We ran r²SCAN on Mg3Y3Cu2Ga (P31m) and found that its electronic density of states near the Fermi level (within about 0.4 eV) is 0.668 states/eV per atom.
We ran r²SCAN on Sr2Ga6Al7Si (Immm) (close pair) and found that its electronic density of states near the Fermi level (within about 0.4 eV) is 0.271 states/eV per atom and its energy of the pair relative to the two isolated defects is 0.221 eV.
When tetragonal Ga3NiRh2 (P4/mmm, no. 123) is calculated with LDA, the electronic density of states near the Fermi level (within about 0.4 eV) is 0.465 states/eV per atom.
We ran HSE06 on a neutral Rh-site vacancy (V_Rh) (4-fold site) in hexagonal Rh6CaAs4 (P-6m2, no. 187) (33-atom simulation cell) and found that its electronic density of states near the Fermi level (within about 0.4 eV) is 0.341 states/eV per atom.
When a neutral La-site vacancy (V_La) in tetragonal ZnMn3La2Ge4 (P-4m2, no. 115) (30-atom simulation cell) is calculated with r²SCAN, the electronic density of states near the Fermi level (within about 0.4 eV) is 0.380 states/eV per atom, the DOS spin polarization near E_F is -24.40 %, the total spin moment m_s of the cell is 35.06 Bohr magnetons and the largest on-site spin moment is 3.996 Bohr magnetons.
We ran r²SCAN on orthorhombic ordered Ba0.25Sr0.75MgAg (Amm2, no. 38) and found that its electronic density of states near the Fermi level (within about 0.4 eV) is 0.602 states/eV per atom and its mixing enthalpy with respect to I4/mmm BaMgAg and I4/mmm SrMgAg is 2.163 meV per atom.
We ran r²SCAN on a Mn dopant on an Ir site (Mn_Ir) (site 2 of 2) in tetragonal Al2CuIr2CrZr2 (P-4m2, no. 115) (1/8 substitution) (remark: doubtful) and found that its electronic density of states near the Fermi level (within about 0.4 eV) is 0.351 states/eV per atom, its DOS spin polarization near E_F is 40.85 %, its total spin moment m_s of the cell is 10.06 Bohr magnetons and its largest on-site spin moment is 3.294 Bohr magnetons.
When a neutral Ni-site vacancy (V_Ni) (site 4 of 4) in orthorhombic Ni4Pt2FeMn (Pmm2, no. 25) (32-atom simulation cell) is calculated with r2SCAN+rVV10, the electronic density of states near the Fermi level (within about 0.4 eV) is 0.553 states/eV per atom, the DOS spin polarization near E_F is -37.26 %, the total spin moment m_s of the cell is 41.94 Bohr magnetons and the largest on-site spin moment is 3.909 Bohr magnetons.
We ran LAK on a neutral Ti-on-Al antisite defect (Ti_Al) (next to 8 Al, 1 Ti and 3 W) in monoclinic Al6WTi (C2/m, no. 12) (24-atom simulation cell) and found that its electronic density of states near the Fermi level (within about 0.4 eV) is 0.367 states/eV per atom.
We ran HSE06 on a neutral Zr-site vacancy (V_Zr) (site 3 of 3) in hexagonal Zr5HfN6 (P-6m2, no. 187) (48-atom simulation cell) and found that its electronic density of states near the Fermi level (within about 0.4 eV) is 0.210 states/eV per atom.
When orthorhombic InTi3O (Cmcm, no. 63) is calculated with vdW-DF2, the electronic density of states near the Fermi level (within about 0.4 eV) is 0.694 states/eV per atom.
When a neutral O-site vacancy (V_O) in cubic NiFeSr2O6 (Fm-3m, no. 225) (40-atom simulation cell) is calculated with HSE06 (remark: doubtful), the electronic density of states near the Fermi level (within about 0.4 eV) is 0.087 states/eV per atom, the DOS spin polarization near E_F is 90.81 % and the total spin moment m_s of the cell is 18 Bohr magnetons.
We ran PBEsol on trigonal Hf3ScN2 (P-3m1, no. 164) and found that its electronic density of states near the Fermi level (within about 0.4 eV) is 0.714 states/eV per atom.
We ran r²SCAN on hexagonal CuPd3SrB (P6/mmm, no. 191) and found that its electronic density of states near the Fermi level (within about 0.4 eV) is 0.280 states/eV per atom.
When a Cu dopant on a Fe site (Cu_Fe) (next to 8 Fe) in cubic triiron aluminide (Fm-3m, no. 225) (1/24 substitution) is calculated with r2SCAN+rVV10, the electronic density of states near the Fermi level (within about 0.4 eV) is 0.743 states/eV per atom, the DOS spin polarization near E_F is -53.77 %, the total spin moment m_s of the cell is 57.1 Bohr magnetons and the largest on-site spin moment is 2.691 Bohr magnetons.
When trigonal Al2Cu3Ni (P3m1, no. 156) is calculated with optB86b-vdW (remark: doubtful: a missing or small moment may come from starting with too little spin, or none), the electronic density of states near the Fermi level (within about 0.4 eV) is 0.529 states/eV per atom.